Calculated properties

Crystal & Functional & Depth of the first electron [eV] & Relaxation energy of the first electron [eV] & Correlation energy U [eV] & Binding energy [eV] \\
\hline
threefold-coordinated oxygen vacancy adjacent to Y in HfO$_2$ at Δμ(O) = −3 eV & r²SCAN (Freysoldt) & 1.70 & 1.02 & 0.864 & 0.759 \\